DFT results

| crystal | space group | case | functional | remark | result |
|---|---|---|---|---|---|
| magnesium lanthanum cobalt oxide (MgLa₂CoO₆) | R-3 | -0.8% uniaxial strain along [0001] | r2SCAN | - | lattice parameter a 5.485 Å; unit-cell edge length c 13.07 Å; crystal density 6.689 g/cc; average nearest-neighbor distance ⟨dNN⟩ 2.002 Å; min. Co–1NN distance 1.871 Å; distance from cobalt to the furthest atom in its first coordination sphere 1.871 Å |
| AlSbSe₄ | C2/m | - | r2SCAN+rVV10 | - | theoretical E_gap 0.00 eV |
| AsO₄Yb | I4₁/amd | +1.5% uniaxial strain along [001] | HSE06 | 4f levels left out | theoretical E_gap 5.89 eV |
| Se₇Ta₂TeTi₂ | Pm | on the lattice of Hf2Ta2Se7Te | LDA | - | DOS near EF (about ±0.4 eV) 0.519 states/eV per atom |
| intermetallic Co₂Ag₃Cu₃ | Amm2 | +1.5% shear strain between [010] and [001] | HSE06 | - | magnetization M 0.53 Bohr magnetons per atom |
| Co₂GaZr Heusler alloy | - | - | r2SCAN | - | magnetization M 0.26 Bohr magnetons per atom |
| Sc3As2Se | P63/mmc | +1.5% uniaxial strain along [0001] | r2SCAN | - | lattice parameter a 3.854 Å; unit-cell edge length c 19.43 Å; crystal density 4.832 g/cc; average nearest-neighbor distance ⟨dNN⟩ 2.712 Å; min. Se–1NN distance 2.848 Å; distance from selenium to the furthest atom in its first coordination sphere 2.848 Å |
| AlCdSbTe | R3m | - | PBEsol | - | Hill shear modulus 20.92 GPa; Young's modulus (Voigt–Reuss–Hill average) 54.67 GPa; single-crystal elastic constant C11 77.88 GPa; single-crystal elastic constant C12 32.10 GPa; single-crystal elastic constant C13 29.11 GPa |
| HKP | P1 | +3% uniaxial strain along [100] | PBEsol+D3(BJ) | doubtful | directional harmonic mean hole mass ⟨1/mh*⟩⁻¹ 2.251 m₀ |
| Mo₃ReS₆Te₂ | Imm2 | -0.75% biaxial strain in the (010) plane | rev-vdW-DF2 | - | DOS near EF (about ±0.4 eV) 0.273 states/eV per atom; E(ε) − E(0) 1.419 meV per atom; mean biaxial stress (tension positive) -1.503 GPa |
| intermetallic CrAu₂ | I4/mmm | +2.4% uniaxial strain along [001], other dimensions held | PBEsol | doubtful | magnetocrystalline anisotropy energy (positive for an easy axis) 0.113 meV per atom; uniaxial magnetocrystalline anisotropy constant Ku (positive for easy axis) 1.096 MJ/m³ |
| intermetallic Pt₄CoNi | P4/nmm | - | PBEsol | - | lattice parameter a 2.705 Å; unit-cell edge length c 22.35 Å; crystal density 18.24 g/cc; average nearest-neighbor distance ⟨dNN⟩ 2.596 Å; min. Pt–1NN distance 2.591 Å; distance from platinum to the furthest atom in its first coordination sphere 2.834 Å |